First-principles data

We ran r2SCAN+rVV10 with HSE06 band edges + a hydrogenic model with r2SCAN's band mass on Auᵢ in hexagonal CdS (remark: a lower state may be missing; spin-orbit coupling matters here, and is left out; less sure for a partly filled d or f shell) and found that its E(0/1+) - E_VBM is 2.20 eV and its E_CBM - E(0/1+) is 0.03 eV.
When the reaction Co(tmeda)Cl2* → Co(CH3N(CH2)CH2CH2N(CH3)CH3)Cl2* + H* on Co/Si-terminated CoSi2(110) (tmeda: tetramethylethylenediamine) is calculated with optB88-vdW//rev-vdW-DF2 (remark: this method puts whole depositions too far uphill), the ΔEr (each adsorbed species calculated separately) is -0.40 eV.
When an O atom (bonded to 2 In and 1 Ga at 1.93 to 2.12 Å) in a-InGaZnO (In:Ga:Zn = 2:3:1) (defect-free, quenched sample 6) is calculated with r2SCAN with semicore states (remark: such values missed their lab check; a learned potential made the glass), the ¹⁷O C_Q is 3.24 MHz.
We ran DD-r2SCAN + one-dimensional multiphonon theory with HSE06 coupling on the As_{Si}-As_{Si} associate in Si (net spin 1 μB at charge +1 and 0 μB at charge 0) (remark: it has rearranged away from the named sites; the pair isn't bound at some charges; one vibration describes it poorly; from an extrapolated curve; such values missed their lab check badly, and real capture can be far faster) and found that its direct multiphonon hole capture cross-section at 300 K, charge state 0 is 1.1e-15 cm².
When an extra Ni atom in amorphous Ni55W45 (relaxed from the largest voids, mean over sites) is calculated with r²SCAN (remark: not checked against measurements; a learned potential made the glass), the solution energy relative to bulk Ni is 0.20 eV.
We ran HSE06 on Ruᵢ diffusion in cubic Y₂O₃ (path: the lowest for long-range travel, charge +1) (remark: a change of spin could lower the barrier; the supercell may bias an open shell's anisotropy; not checked against measurements) and found that its lowest slope of migration energy vs. tensile biaxial strain in the (001) plane among hop orientations is -77 meV/%, its dE_m/dε for in-plane biaxial strain, (001) plane (ε > 0 in tension, max. over orientations) is 10 meV/%, its min. dE_m/dε over orientations (uniaxial stress ∥ [110], tensile ε > 0) is -77 meV/% and its largest (most positive) strain coefficient of the migration energy among orientations, under uniaxial tension along [110] is 78 meV/%.
We ran r²SCAN on an H atom (neighbours Ga at 1.68 Å (which has 3 O), Ga at 1.75 Å (4 O); nearest O at 2.67 and 2.71 Å) at an O vacancy holding two H (charge +2; as one H on metal and a hydroxyl; the missing O was bonded to 2 Ga and 1 Zn; nearest metals Ga at 1.8 Å, Ga at 1.9 Å, Zn at 3.2 Å, Ga at 3.4 Å and Ga at 3.5 Å) in amorphous Ga-Zn-O with Ga:Zn = 2:1 (remark: such values missed their lab check, which had only other elements; a learned potential made the glass) and found that its C_Q(²H) is 0.085 MHz and its quadrupole asymmetry parameter η is 0.10.
We ran r²SCAN on N_{B} in zincblende BN (net spin 1 μB at charge -1 and 0 μB at charge -2, in a metastable form at charge -1) (remark: such energies were too low in their lab check) and found that its vertical optical transition energy for electron ionization at q = -2 is 1.44 eV and its classical (Franck-Condon) emission energy for radiative hole capture at charge -2 is 3.55 eV.
When a (111) superlattice of rock-salt MgO and ZnO (1 and 1 cation planes in turn, stress-free, space group R-3m, pseudocubic axes a ≤ b ≤ c) is calculated with PBEsol (remark: not checked against measurements), the unit cell parameter a is 4.238 angstrom, the length of lattice vector b is 4.238 angstrom, the unit cell parameter c is 4.238 angstrom, the cell volume divided by the number of formula units is 19.03 Å3 and the maximum lattice angle deviation from 90° is 0.3 °.
We ran B3LYP-D4/C-PCM on the first transition state in the aqueous cleavage of the Ge-O bond of Ge(OGeH3)(OH)2-OGeH3 (a cluster model of GeO2) by OH⁻ (3 further explicit waters, etchant at 1 mol/L, associative path; at this point: Ge-O forms and H transfer) and found that its Ge–O distance to the leaving group is 1.792 angstrom, its imag. freq. (abs. value) is 79 cm-1, its interatomic distance r(Ge-O) for the developing bond is 2.325 angstrom and its attack angle relative to the bond to the leaving group is 82 °.
We ran r²SCAN on In substituting for Ti in amorphous Ti₃₅Al₁₅N₅₀ (mean over sites) (remark: not checked against measurements; a learned potential made the glass) and found that its substitutional energy with respect to bulk indium and bulk titanium is 3.63 eV.
When an O atom (of a hydroxyl; neighbours Zn at 1.94 Å (which has 4 O), In at 2.06 Å (6 O); H at 0.999 Å; 1.0 Å from the defect) at interstitial H (charge +1; as a hydroxyl; nearest metals Zn at 2.3 Å, Zn at 2.5 Å, In at 2.6 Å, In at 2.9 Å and Zn at 2.9 Å) in amorphous In-Zn-O with In:Zn = 1:3 (1 eV broadening, energy scale calibrated to ZnO's measured peak) is calculated with r2SCAN with half a core hole (remark: such values missed their lab check; a learned potential made the glass; includes a lasting rearrangement of the glass), the O K-edge onset energy (σ = 0.25 Mb) is 533.11 eV, the O K-edge absorption centroid position in the 528–548 eV window is 540.24 eV and the E_peak of the O K-edge absorption (single peak) is 541.1 eV.